DFT results

According to DFT-PBEsol, CaBiO2Br [P2_1/m] has a theoretical density of 6.202 g/cm^3, a mean NN distance of 2.463 Å and an average bond length from Br to its 22 closest atoms of 3.685 Å.

At the DFT-PBEsol level, Fe2Ni3Al3 [Amm2] shows a theoretical density of 6.664 g/cm^3, a mean NN distance of 2.427 Å, a lattice constant a of 3.978 Å, a unit-cell edge length b of 8.039 Å, a lattice parameter c of 5.746 Å and an average bond length from Fe to its 8 closest atoms of 2.459 Å.

According to DFT-PBEsol, Fe10SnPb [C2/m] has a theoretical density of 9.752 g/cm^3, a mean NN distance of 2.466 Å, a lattice constant a of 8.173 Å, a unit-cell edge length b of 8.166 Å, a lattice parameter c of 4.953 Å and a conventional-cell β of 114.4 degrees.

According to DFT-r2SCAN, Ru6Ta3Mo3Ni4 [Fmm2] has a theoretical density of 12.39 g/cm^3, a mean NN distance of 2.608 Å, a lattice constant a of 7.521 Å, a unit-cell edge length b of 7.652 Å, a lattice parameter c of 15.57 Å and an average bond length from Mo to its 12 closest atoms of 2.753 Å.

According to DFT-PBEsol, Au6InSb [Pmm2] has a theoretical density of 16.01 g/cm^3, a mean NN distance of 2.915 Å, an average bond length from In to its 12 closest atoms of 2.953 Å and an average bond length from Sb to its 12 closest atoms of 2.981 Å.

According to DFT-HSE06, CsRhS2 [C2/m] has a theoretical density of 5.620 g/cm^3, a mean NN distance of 2.654 Å and an average bond length from S to its 3 closest atoms of 2.418 Å.

According to DFT-r2SCAN, Nb12Al5SiC6 [P-62m] has a theoretical density of 6.492 g/cm^3, a mean NN distance of 2.343 Å, a lattice constant a of 5.386 Å, a lattice parameter c of 13.74 Å, an average bond length from Al to its 12 closest atoms of 2.975 Å and an average bond length from Si to its 12 closest atoms of 2.947 Å.

At the DFT-r2SCAN level, Pt2AgS3 [P-3m1] shows a theoretical density of 8.778 g/cm^3, a mean NN distance of 2.422 Å, a lattice constant a of 7.096 Å, a lattice parameter c of 5.156 Å and an average bond length from S to its 3 closest atoms of 2.364 Å.